{"compound": "CaPd4Ge2", "space_group": "P42/mnm", "system": "Ag substituting for Pd, 1 in 16", "method": "PET-OMat-S (machine-learned potential)", "energy of substitution [eV]": 0.87}
{"compound": "ordered Cs1.5KLi0.5Bi", "space_group": "R-3m", "method": "AM05", "conduction-band effective mass [m₀]": 0.11}
{"compound": "In2 N1 O2 P1 Zn2", "space_group": "Pm", "method": "SevenNet-l3i5 (machine-learned potential)", "average volume per atom [Å³ per atom]": 16.2}
{"compound": "Ni3 Rh1 Si2", "space_group": "Pmc2_1", "system": "(010)-oriented surface, t_film = 6.9 Å", "method": "r2SCAN+rVV10", "DOS near EF (about ±0.2 eV) [states/eV per atom]": 0.381}
{"compound": "LaRhAl5", "space_group": "P4/mmm", "system": "Hg substituting for Al (3-fold site), 1 in 20", "method": "HSE06 hybrid DFT", "DOS near EF (about ±0.4 eV) [states/eV per atom]": 0.238}
{"compound": "Cu3 Ir1", "space_group": "P6_3/mmc", "method": "TASK", "DOS near EF (about ±0.2 eV) [states/eV per atom]": 0.824}
{"compound": "N1 Sc6 Sn2", "space_group": "Fm-3m", "method": "PET-MAD-S 1.6 (machine-learned potential)", "longitudinal sound velocity vl (polycrystalline) [km s⁻¹]": 4.908, "isotropic aggregate VS [km s⁻¹]": 2.549, "θD from elastic constants [K]": 313.0}
{"compound": "Al2 Au2 Ba1 Mg1", "space_group": "P-3m1", "system": "(11-20)-oriented surface, t_film = 9.0 Å", "method": "r2SCAN+D4", "E_vac − EF [eV]": 3.50}
{"compound": "ordered W0.25Mo0.75Se0.75Te1.25", "space_group": "P1", "system": "Mo_Te× (site 2 of 5), 24-site supercell", "method": "r2SCAN+rVV10", "net spin magnetic moment per cell [μB]": 2, "maximum atom-resolved spin moment [μB]": 1.710}
{"compound": "ordered Ba0.5Sr0.5PdGa", "space_group": "P-3m1", "system": "Si_Ga, 1 out of 8", "method": "GGA-PBEsol", "DOS near EF (about ±0.4 eV) [states/eV per atom]": 0.720}
{"compound": "Br2 H1 K1", "space_group": "P6_3/mmc", "system": "(11-20)-oriented surface, t_film = 12.8 Å", "method": "GGA-PBEsol", "electron affinity [eV]": 1.87}
{"compound": "Ga1 Se2 Y3", "space_group": "Immm", "system": "(010)-oriented surface, t_film = 14.4 Å", "method": "r2SCAN meta-GGA", "E_vac − EF [eV]": 3.37}
{"compound": "Mo1 Ti2 Zn2 Zr1", "space_group": "Cmmm", "method": "GGA-PBEsol", "formation energy per atom [eV/atom]": -0.18}
{"compound": "Au3 Ba2 Ca1 Sn4", "space_group": "P-4m2", "method": "HSE06 hybrid DFT", "DOS near EF (about ±0.4 eV) [states/eV per atom]": 0.412}
{"compound": "Ga1 Hf2 Mn3", "space_group": "R-3m", "system": "Zr_Hf, 1 out of 8", "method": "PET-MAD-S 1.6 (machine-learned potential)", "energy of substitution [eV]": 0.10}
{"compound": "C1 N2 Nb1 Ta2", "space_group": "P3m1", "system": "(11-20)-oriented surface, t_film = 4.4 Å", "method": "r2SCAN meta-GGA", "E_vac − EF [eV]": 4.18}